formula & symmetry & case & theory & remark & classical hole capture barrier at charge -1 from the configuration coordinate diagram [eV] & Marcus barrier for hole capture in charge state -1 [eV] \\
\hline
alpha-Al2O3 & R-3c, No. 167 & beryllium-for-aluminum substitution, net magnetization 1 μB (q = 0), 0 μB (q = -1) & r2SCAN meta-GGA & from an extrapolated curve; such barriers missed their lab check, and real ones can be far lower & 0.02 & 0.05 \\